DFT results

LaFeAl4 [No. 51] by r2SCAN, for the best-conducting or the mean polarisation (remark: above a zero of ε1 at 0.35 eV that is too damped to count) => lowest plasmon energy (best-conducting or mean polarization) 14.18 eV
Bi4Sb3Te [No. 6] by r2SCAN+rVV10 => spin polarization of the current (negative for minority spin) 0.00 %, √⟨v_F²⟩ 8.28 10⁵ m/s, min. plasma freq. over all directions 4.28 eV, resistivity–mean free path product 17.4 10⁻¹⁶ Ω m², ρ0λ along the optimal transport axis 12.6 10⁻¹⁶ Ω m², ρ × λ (worst-case axis) 23.8 10⁻¹⁶ Ω m²
Mg2CoTa2O8 [No. 15] by r2SCAN, with HSE06's ε∞ => static dielectric constant κ 14.4
AgZnInSe3 [No. 8], (010) surface plane by r2SCAN+rVV10 => γ_surf 0.46 J m⁻²
Cu2PSe3 [No. 44] by r2SCAN => cell volume per atom 20.6 Å³/atom
MnP-type rhodium silicide by r2SCAN => compression modulus 212 GPa
TiW7 [No. 229] by r2SCAN => shear modulus 133 GPa, elastic modulus 347 GPa
Lu2SeS2 [Immm] by HSE06+D3 => magnetic moment 0.00 μ_B/atom
Pr2Rh2Cu [No. 64], (110) surface plane by PBEsol => γ_surf 1.39 J m⁻²
LuCo3Be2 [No. 191] by PBEsol => compression modulus 157 GPa
ZnBeTe2 [No. 115], temperature: 300 by Boltzmann equation in PBEsol => PBEsol-BTE ⟨κ_lat⟩ at 300 K 21.15 W/(m K), lattice thermal conductivity along the least conductive direction at 300 K (BTE, PBEsol) 18.26 W/(m K), lattice thermal conductivity anisotropy κ_max/κ_min at 300 K (PBEsol, BTE) 1.24, mean relative phonon linewidth at 300 K (BTE, PBEsol) 0.53 %, interband tunnelling share of κ_lat at 300 K (Boltzmann equation, PBEsol functional) 0.18 %
Ba3ZnO4 [No. 167], light: 250, lifetime: 1, gap: HSE06, bands: semilocal by HSE06, with r2SCAN's spin-orbit correction => theoretical bandgap of the PV cell absorber 3.46 eV
Ti2InC [No. 194] by r2SCAN => minimum over directions of the phonon-limited resistivity ρ at 300 K (r2SCAN, with SOC correction if any) 8.73 μΩ·cm
Ba5In6O14 [No. 36], (221) surface plane by r2SCAN (remark: perhaps lowered by a distortion) => γ_surf 0.81 J m⁻²
ScTi4N5 [No. 12] by linear response in PBEsol => λep 0.54
SrRu2O6 [P-31m], (10-12) surface by r2SCAN => γ_surf 0.94 J m⁻²
BaZnOTe [R3m] by r2SCAN => magnetic moment 0.00 μ_B/atom
μ-Nb6Fe7 by r2SCAN => compression modulus 175 GPa
CaI2 [P-3m1] by rev-vdW-DF2 => magnetic moment 0.00 μ_B/atom
CsMg4P3 [P4/mmm] by r2SCAN => cell volume per atom 25.3 Å³/atom
ordered AgTe0.5S1.5 [No. 9], temperature: 600, bands: hse06, doping: 19 by Boltzmann transport at a constant relaxation time (r2SCAN's bands fitted to HSE06's, with spin-orbit coupling) => S (ne = 10¹⁹ cm⁻³, T = 600 K, constant τ) -445 μV/K, m*_cond (10¹⁹ electrons/cm³, 600 K) 0.86 m0, Nv*K* (n-type, 10¹⁹ cm⁻³, 600 K) 2.5, doping-optimized n-type power factor at 600 K for a 10 fs scattering time 25.3 μW/(cm K²), (S²σ)_max for electron doping along the highest-PF axis (CRTA, τ = 10 fs, T = 600 K) 33.7 μW/(cm K²), ratio of the maximum n-type power factor along the best axis to the worst-axis power factor at the same carrier concentration and 600 K 2.2
Ca3AgHf3F20 [No. 176] by r2SCAN0 => theoretical direct band gap 4.31 eV, crystallographic density Dx 4.69 g/cm^3, ΔE vs. competing phases 12 meV/atom
CaAu4Al2 [No. 139] by r2SCAN => cell volume per atom 18.2 Å³/atom
Cu2NiO4 [No. 15] by Boltzmann equation in r2SCAN+U (remark: without scattering by spins) => ratio of κph along the most conductive direction to that along the least conductive (300 K, Boltzmann equation, r²SCAN+U) 1.27, minimum over directions of the lattice thermal conductivity κl at 300 K from Boltzmann transport using r2SCAN with a Hubbard U correction 7.17 W/(m K), mean phonon thermal conductivity κph at 300 K calculated using r2SCAN with a Hubbard U correction 8.23 W/(m K)
LuSnSbO6 [P312], temperature: 300, mass of: Sn, mass: 47.9 by Boltzmann equation in r2SCAN, with Sn's mass set to 47.9 => Tr(κph)/3 at T = 300 K from the phonon Boltzmann equation at the r2SCAN level, with one atomic species assigned a different mass 13.15 W/(m K), r2SCAN Boltzmann-transport lattice thermal conductivity κl along the best-conducting direction at 300 K after mass substitution on one element 13.97 W/(m K), r2SCAN BTE phonon thermal conductivity κph in the direction of poorest heat conduction at 300 K, with one element assigned a different mass 11.53 W/(m K), ratio of maximum to minimum directional lattice thermal conductivity at 300 K from the Boltzmann transport equation with r2SCAN and an altered atomic mass for one element 1.21, isotopically pure average lattice thermal conductivity at 300 K (r2SCAN, BTE, one element's mass changed) 13.22 W/(m K), mean phonon Γ/ω at 300 K (r2SCAN BTE, atomic mass of one species altered) 0.90 %
Ta2Co3Si [No. 194], (11-22) surface plane by r2SCAN => γ_surf 2.77 J m⁻²
CuInTeS [No. 24] by r2SCAN with independent particles and HSE06's gap => polarization anisotropy of the absorption onset 0.04 eV, high-frequency dielectric constant ε∞ in the independent-particle approximation 8.84, theoretical maximum solar cell efficiency for a film 500 nm thick 30.3 %, absorption coefficient at 589 nm 7.44 per μm
SmCuAl [No. 189] by r2SCAN => crystallographic density Dx 6.74 g/cm^3, ΔE vs. competing phases -31 meV/atom, DOS at the Fermi level 0.63 per eV per atom
Ti2WB2 [No. 127] by r2SCAN => bulk resistivity at room temperature 12.3 μΩ·cm
CuInCr4S8 [F-43m] by HSE06 => theoretical direct band gap 1.84 eV, theoretical energy gap including spin-orbit interaction 1.83 eV
CrCo3 [No. 187], (10-12) surface plane by r2SCAN => γ_surf 2.31 J m⁻²
Hf2GaN [P63/mmc] by r2SCAN+rVV10 => crystallographic density Dx 12.00 g/cm^3, ΔE vs. competing phases 49 meV/atom, cohesive energy 6.57 eV atom⁻¹, DOS at the Fermi level 0.28 per eV per atom